First-principles data

When the Se-vacancy pair (Se_P–V_In) in zinc-blende InP (F-43m) (charge -1, spin 1/2, about Cs symmetry, nucleus: In with 4 P at 2.53 to 2.60 Å, 6.39 Å from the atom with the most spin, mean of 2 alike) is calculated with HSE06 (remark: the isotropic part lacks core polarization), the A(¹¹⁵In) principal value (smallest in magnitude) is 25.4 MHz, the ¹¹⁵In A-tensor principal component (middle in magnitude) is 25.8 MHz and the ¹¹⁵In HFC tensor principal value of greatest magnitude is 35.7 MHz.
We ran optB88-vdW//rev-vdW-DF2 on Pt(CH₃)₂(CO)₂ on PtSi(011) (axes b < a < c), Si termination, precovered with 17.7 Pt per nm² (periodic surface cell of 1.58 square nanometres) (remark: the same calculation in rev-vdW-DF2 missed its lab check on clean surfaces; an adsorbed state may be short-lived; it may split as it lands) and found that its energy of adsorption (negative = exothermic) is -2.48 eV.
We ran HSE06 on the F-La pair (F_O–La_Hf) in HfZrO₄ (Pc) (polar orthorhombic phase, Hf and Zr in alternate (001) planes, charge -1, spin 1/2, on the O site with 1 Hf and 2 Zr at a mean 2.11 Å, about C1 symmetry, nucleus: Zr with 6 O at 2.10 to 2.40 Å and 1 F at 2.16 Å, with the most spin) (remark: not checked against measurements) and found that its ⁹¹Zr quadrupole coupling constant C_Q is 23.9 MHz and its asymmetry parameter η is 0.25.
When the Lu-Si pair (Lu_Hf–Si_Hf) in monoclinic HfO₂ (P2₁/c) (charge -1, atom: Si with 4 O at 1.63 to 1.71 Å, part of the defect) is calculated with HSE06 ΔSCF on r2SCAN geometries (remark: such values missed their lab check; the frozen core may make Si's shifts 10 to 20% too large), the Si 2p core-level binding energy shift relative to substitutional Si on the Hf site in charge state 0 is -0.36 eV.
When a wurtzite-phase Al₀.₈₆B₀.₁₄N (0001) layer between two grounded N-terminated VN (111) contacts (monodomain ordered-alloy slab of 8 cation planes, minority cations forming zigzag chains, NaCl-structure VN strained to be commensurate with the slab) is calculated with PBEsol on r2SCAN+rVV10 geometries (remark: the same calculation in HSE06 missed its lab check; an electrode reconstructed; an interface reacted; sensitive to spin), the electron barrier Φ_e at the interface with negative bound polarization charge is 3.29 eV, the electron barrier height for polarization directed toward the interface is 3.10 eV, the hole Schottky barrier height with polarization pointing away from the interface is 1.16 eV and the Φ_p (P pointing toward the interface) is 1.35 eV.
When an In atom (bonded to 5 O; to 6 O without the defect; 3.07 Å from the defect) at an O vacancy (charge 0; the missing O was bonded to 2 In and 2 Zn; nearest metals In at 1.5 Å, Zn at 1.8 Å, Zn at 2.2 Å, Ga at 3.0 Å and In at 3.1 Å) in amorphous mixed oxide of indium, gallium and zinc in the atomic proportions 1:1:4 is calculated with LAK on r2SCAN geometries (remark: such values missed their lab check, which had only other elements; a learned potential made the glass), the ¹¹⁵In NQCC (C_Q) is 218 MHz.
When randomly placed Cu atoms on W sites in WC (P-6m2) (11.8 per 100 lattice sites, or 24% of the W sites, atoms at rest, averaged over directions) is calculated with r2SCAN + Kubo-Greenwood on PBEsol geometries, the residual resistivity ρ_0 is 264 μΩ-cm and the specific residual resistivity of the defects ρ_0/c is 22 μΩ cm per % of sites.
We ran harmonic transition-state theory on r2SCAN+rVV10//rev-vdW-DF2 on the elementary step CH₃CH₂OH* → CH₃CH₂O* + H* on PF₃-covered Mo(110) with 3.6 preadsorbed PF₃ per nm² (periodic surface cell of 1.12 square nanometres) (remark: the same calculation in rev-vdW-DF2 missed its lab check on clean surfaces' barriers; any barrier to entering the layer is left out) and found that its log10 of the unblocked reaction probability per gas-surface encounter at 300 °C (no blocking by the layer) is 0.0.
We ran HSE06 on r2SCAN+rVV10 geometries on monoclinic (P21/c) HfO2 with Y on 12.5% of the cation sites and compensating vacancies on 3.12% of the O sites, with the dopants filling adjacent cation planes in turn, normal to the polar phase's c axis (stress-free, Hf28Y4O62 cell) (remark: not checked against measurements) and found that its calculated band-gap energy (counting any defect levels) is 5.42 eV.
When AlEt3 adsorbed on Si(100)-(2×1), with one F on each dimer atom (coverage 0.85 per nm², intact) is calculated with r2SCAN+rVV10 (remark: at best metastable, as a reacted form is lower in r2SCAN+rVV10), the E_def,surf is 0.09 eV, the adsorbate contribution to the deformation energy is 0.13 eV, the interaction energy between the deformed adsorbate and the deformed surface is -0.96 eV and the non-local van der Waals contribution to the adsorption energy is -0.47 eV.
When CF₄ on Ge(100)-(2×1) with each dimer atom capped by a single H (coverage 0.78 × 10¹⁴ cm⁻², molecular state) is calculated with HSE06-D3//r2SCAN+rVV10 (remark: not checked against measurements), the adsorption energy, defined as E(adsorbate/surface) − E(surface) − E(free adsorbate) is -0.15 eV.
We ran B2GP-PLYP-D3(BJ)//ωB97X-D3(BJ) on the gas-phase ion-pair formation e⁻ + ScH(OiPr)2 → ScH(OiPr)⁺ + OiPr⁻ + e⁻ (remark: not checked against measurements) and found that its reaction threshold energy from thermochemistry at 0 K is 9.41 eV.
We ran HSE06 on r2SCAN geometries on an In atom (bonded to 5 O; to 6 O without the defect; 3.50 Å from the defect) at interstitial H (charge -1; as H on metal; nearest metals In at 1.8 Å, In at 1.9 Å, In at 2.8 Å, Ga at 3.1 Å and In at 3.5 Å) in amorphous In-Ga-Zn oxide (In:Ga:Zn = 5:1:6) (remark: such values missed their lab check, which had only other elements; a learned potential made the glass; usually not the lowest form at this charge; includes a lasting rearrangement of the glass) and found that its ¹¹⁵In NQCC (C_Q) is 206 MHz.
When an extra Ir atom in amorphous SrTiO3 (charge +3, Fermi level at mid-gap, mean over cells' lowest sites) is calculated with r2SCAN (remark: not checked against measurements; a learned potential made the glass), the E_sol (ref. bulk Ir) is 2.66 eV and the solution energy referenced to the isolated Ir atom is -4.45 eV.
When an Au-vacancy complex (Au_Ni–V_Ni) in fcc Ni (minimum-energy geometry along the jump path) is calculated with RPBE (remark: this method missed its lab check), the defect relaxation volume is 3.6 Å3.
When an H atom (neighbours Ga at 1.54 Å (which has 3 O); nearest O at 2.52 and 2.63 Å) at an O vacancy with one H 4.3 Å away (charge 0; as H on metal; the missing O was bonded to 3 Ga; the metals nearest to the vacant site are Ga at 1.7 Å, Zn at 2.0 Å, In at 2.1 Å, Ga at 3.1 Å and Zn at 3.4 Å) in amorphous mixed oxide of indium, gallium and zinc in the atomic proportions 1:4:1 is calculated with HSE06 on r2SCAN geometries (remark: a learned potential made the glass; this form is never the stable one in HSE06), the site-projected s spin magnetisation (PAW sphere) is 0.001 electrons.
When Fe on Nb's site in ferroelectric LiNbO3 (R3c) is calculated with DD-RSH-CAM (remark: this charge state isn't settled), the shortest Fe–O bond length, q = -2 is 1.94 Å, the Δr(Fe) from the lattice site, q = -2 is 0.03 Å, the shortest Fe–O bond length, q = -3 is 2.03 Å, the Δr(Fe) from the lattice site, q = -3 is 0.09 Å, the shortest Fe–O bond length, q = -5 is 2.01 Å and the Δr(Fe) from the lattice site, q = -5 is 0.09 Å.
When the removal of one surface atom as AlCl3(g) on chlorine-modified α-Al₂O₃(1-102) (4.1 O/nm² of the bare surface replaced, each by 2 Cl) (in-plane supercell area: 1.22 nm2) is calculated with r2SCAN+rVV10 (remark: not checked against measurements; a rebuilt layer, which a real surface needn't reach; an upper bound), the energy of removal at the most favourable site found, using surface ligands where any are needed is 3.81 eV.
When an Al atom (in C4H10AlO; bonded to O and C, and to 2 N of the surface) of reacted AlMe2(OiPr) (split into C4H10AlO (on Al and N) and CH3 (on Al)) on bare AlN(10-10) surface (adsorbate coverage of 0.59 per nm²) is calculated with HSE06 ΔSCF on r2SCAN+rVV10 geometries (remark: its lab check passed, but had no case like this; other products may be lower), the ΔBE(Al 2p3/2) vs. the substrate peak is 1.47 eV.
We ran r2SCAN on an O atom (bonded to 3 In; 3.39 Å from the defect) at interstitial H (charge -1; as a hydroxyl; nearest metals Zn at 2.5 Å, In at 2.6 Å, In at 2.6 Å, In at 2.7 Å and In at 3.1 Å) in a-InZnO (In:Zn = 5:1) (remark: such values missed their lab check; a learned potential made the glass; it may ionize in a larger cell; metals trap two of the electrons, and in HSE06 such forms are almost never as stable as charge +1; includes a lasting rearrangement of the glass) and found that its oxygen-17 quadrupolar coupling C_Q is 4.39 MHz and its electric field gradient asymmetry parameter is 0.22.
We ran r2SCAN+rVV10//rev-vdW-DF2 on HCOO on EtCp-precovered Ir(211) (1.6 EtCp/nm²) (periodic surface cell of 1.82 square nanometres) (remark: the same calculation in rev-vdW-DF2 missed its lab check on clean surfaces) and found that its formation energy w.r.t. H₂O(g) + CH₄(g) + H₂(g) is 0.48 eV.
When a C atom (in C8H24MoN4; bonded to 3 H and N; one of 8 alike) of reacted Mo(NMe2)4 (inserted into a surface Si-O bond) on SiO₂ (amorphous, 4.1 surface F per nm²) (adsorbate coverage of 0.69 per nm²) is calculated with HSE06 ΔSCF on r2SCAN+rVV10 geometries (remark: its lab check passed, but had no case like this; one small patch, and a learned potential made the glass; the surface is metastable, as it has a lower form; other products may be lower), the binding energy E_b of the carbon 1s level with respect to the vacuum level of the surface without adsorbates (calibrated to one measured line) is 290.63 eV.
When Ag at an interstitial site (Agᵢ) in cubic Mg₃CdTe₄ (P-43m) (alloy with ordered site occupancies) is calculated with DD-RSH-CAM (remark: a lower state may be missing; the guest may have taken a host atom's site; spin-orbit coupling matters here, and is left out; less sure for a partly filled d or f shell; this method missed its lab check), the transition level ε(+/−) measured from the VBM is 2.88 eV and the transition level ε(+/−) measured down from the CBM is 0.47 eV.
We ran r2SCAN+rVV10 on the ligand transfer F* + HBr → Br* + HF, which hands Br to a top In atom (originally bonded to 6 F) on InF3(01-12) (1.17 nm² cell) (remark: not checked against measurements) and found that its energy of adsorption before the reaction step (negative if bound) is -0.42 eV, its ΔE (separated reactants → separated products) is -0.50 eV, its reaction energy with products still adsorbed, relative to the separated reactants is -1.15 eV and its energy to desorb the gaseous product is 0.65 eV.